Simulation summary

Formula  Symmetry  Case  Functional  Result
monoclinic Y4AsP2Se  P2/m  -  PBEsol  mean density of states in a window of roughly ±0.2 eV centred on EF 0.209 states/eV per atom; G_Hill 59.98 GPa; Young's modulus (Voigt–Reuss–Hill average) 147.0 GPa; Poisson's ratio (Voigt–Reuss–Hill average) 0.225; longitudinal sound velocity vl (polycrystalline) 5.686 km/s; transverse acoustic velocity vT in polycrystalline form 3.387 km/s
tetragonal Ru-Ni-Al compound Ru2NiAl  P4/mmm  -  optPBE-vdW  average volume per atom 13.1 A^3/atom
hexagonal Y-Ni-Mn-Al compound Y3Ni2MnAl3  P-62m  -0.75% biaxial strain in the (0001) plane  MS-B86bl  magnetization M 0.37 μ_B/atom
triclinic C14H14N4O6  P-1  at 1 GPa  rVV10  average electron effective mass 3.65 m_e